With r2SCAN+rVV10, we obtain for the reaction O-VO(OiPr)2* + H2O → O-V(OH)2(OiPr)2* (addition across a double bond; following O-H* + VO(OiPr)3 → O-VO(OiPr)2* + iPrOH; the grafted V is bonded to one O of the surface) on α-cristobalite SiO2(101) surface with a single-silanol density of 4.9 nm⁻² (surface supercell of 1.63 nm²) a R(V-O) in the transition-state geometry, new bond of 2.03 Å, a TS bond distance H-O, shorter of the two bonds formed in the reaction of 1.06 Å, a distance between H and O at the transition state, the longer of two bonds the reaction forms of 1.23 Å, a transition-state interatomic distance of the O–H bond broken in the reaction, smaller of two values of 1.16 Å, a transition-state interatomic distance of the O–H bond broken in the reaction, larger of two values of 1.47 Å and a lower limit of the transition-state imaginary frequency of 528 1/cm.
With harmonic transition-state theory on r2SCAN+rVV10//rev-vdW-DF2, we obtain for H atom transfer from adsorbed CNH to the Al-terminated NiAl(100) surface, leaving CN* (remark: the same calculation in rev-vdW-DF2 missed its lab check on barriers) a log10(k1/s⁻¹), forward step, T = 200 °C of -4.1, a log10(k1/s⁻¹), forward step, T = 300 °C of -1.0, a log10(k1/s⁻¹), forward step, T = 400 °C of 1.2 and a log10 of the reverse rate coefficient in s⁻¹ per surface site at 300 °C, for unit coverages of the reacting species of -1.3.
Calculations on the metathesis reaction MoF5 + AlI3 → MoF4I + AlFI2 in the gas phase with ωB97X-D3(BJ) yield an entropy change of the reaction at 298 K and 1 bar of 5.3 J/(mol K) and a ΔZPE_rxn of 1.2 kJ mol⁻¹.
Calculations on S on Si's site next to Sn on Si's site in diamond cubic Si (space group Fd-3m) (charge +1, spin 1/2, about C3v symmetry, nucleus: Si with 4 Si at 2.35 to 2.36 Å, 3.86 Å from the atom with the most spin, mean of 3 alike) with DD-PBE0 on HSE06 geometries (remark: probably depends on the cell's size; the isotropic part lacks core polarization) yield a Si-29 contact hyperfine constant of -6.34 MHz and an anisotropic ²⁹Si hyperfine constant b (A∥ = a + 2b) of -0.52 MHz.
Calculations on substitutional indium in cubic diamond (carbon) (q = -1) with HSE06 (partly with r2SCAN force constants) + T-matrix (remark: not checked against measurements; from a small supercell, whose images affect the defect strongly) yield a lowest resonance frequency of phonon scattering from scattering phase shifts, sharp and broad resonances alike of 6.3 THz.
Calculations on substitutional hydrogen on the oxygen site in alpha-alumina (space group No. 167) (defect charge -2, 1 unpaired spin, H shifted off its lattice site, akin to an interstitial-vacancy complex, no phonon scattering by electrons or holes, 1E20 defects/cc, mean over crystal directions) with r2SCAN + T-matrix and Boltzmann transport (remark: this method missed its lab check on dopants that give free carriers; the defect's scattering is probably a little low; leaves out scattering by the defect's spin or reorientation) yield a κ_lat at 300 K with the defect modeled as a pure force-constant perturbation of 24.8 W/m·K.
With RPBE on r2SCAN geometries, we obtain for vacancy-assisted cobalt migration in gold (space group No. 225) (Au-site substitutional–vacancy pair, vacancy also on the Au site) (remark: not checked against measurements) an activation energy for migration in three dimensions of 0.62 eV, a highest saddle-point energy for solute jumps, relative to the most stable solute–vacancy pair of 0.62 eV and a binding energy of the solute–vacancy pair (positive values mean binding) of -0.01 eV.
With DD-RSH-CAM, we obtain for Bi on Ca's site in CaF2 (space group Fm-3m) (remark: a further charge may be stable) a lower end of the stable charge-state range of -3 e.